Computed values

When HfTi4Rh5 (space group #123) is calculated with r2SCAN, the permittivity at 633 nm (ε1) is 1.6 and the permittivity at 633 nm (ε2) is 16. When Ti2SiAs3 (space group #115) is calculated with r2SCAN, the permittivity at 633 nm (ε1) is 22 and the permittivity at 633 nm (ε2) is 25. When Y2Rh5CuB2 (space group #127) is calculated with r2SCAN, the permittivity at 633 nm (ε1) is -1.9 and the permittivity at 633 nm (ε2) is 22. When Ca4Pt2In5 (space group #10) is calculated with r2SCAN, the permittivity at 633 nm (ε1) is -9.2 and the permittivity at 633 nm (ε2) is 12. When La5Ni5Cu2 (space group #12) is calculated with r2SCAN, the permittivity at 633 nm (ε1) is -2.6 and the permittivity at 633 nm (ε2) is 22. We ran r2SCAN on Ta14AuS2 (space group #148) and found that its permittivity at 633 nm (ε1) is 2.6 and its permittivity at 633 nm (ε2) is 28. We ran r2SCAN on Sc3ZnC4 (space group Immm) and found that its permittivity at 633 nm (ε1) is 3.3 and its permittivity at 633 nm (ε2) is 11. When SrCu2Al2 (space group #129) is calculated with r2SCAN, the permittivity at 633 nm (ε1) is -14 and the permittivity at 633 nm (ε2) is 12.